Simulation summary

LaCuTe2 [P2/m]
functional: r2SCAN+rVV10
calculated minimum direct band gap with spin-orbit coupling: 0.90 eV

BaPbZn2F8 [I-4]
functional: r2SCAN
calculated minimum direct band gap with spin-orbit coupling: 5.10 eV

Cs4SrSn3Se9 [R3]
functional: r2SCAN+rVV10
calculated minimum direct band gap with spin-orbit coupling: 2.07 eV

CsHgHfTe3 [P-1]
functional: r2SCAN+rVV10
calculated minimum direct band gap with spin-orbit coupling: 0.33 eV

SrCaMgSbAs [Cmc2_1]
functional: r2SCAN+rVV10
calculated minimum direct band gap with spin-orbit coupling: 1.65 eV

Ta6O13(TeO3)2 [P6_3/m]
functional: r2SCAN+rVV10
calculated minimum direct band gap with spin-orbit coupling: 3.51 eV

Tl4Nb2O7 [P-3m1]
functional: r2SCAN+rVV10
calculated minimum direct band gap with spin-orbit coupling: 2.84 eV

CsPbYCl6 [P312]
functional: r2SCAN+rVV10
calculated minimum direct band gap with spin-orbit coupling: 4.02 eV

SrPbZn2O2S2 [P3m1]
functional: r2SCAN
calculated minimum direct band gap with spin-orbit coupling: 2.58 eV

SrMgTe2 [R-3m]
functional: r2SCAN+rVV10
calculated minimum direct band gap with spin-orbit coupling: 2.56 eV

BaGa2Te2Se2 [Cccm]
functional: r2SCAN+rVV10
calculated minimum direct band gap with spin-orbit coupling: 1.37 eV

TlSrLaBr6 [P-31c]
functional: r2SCAN+rVV10
calculated minimum direct band gap with spin-orbit coupling: 3.64 eV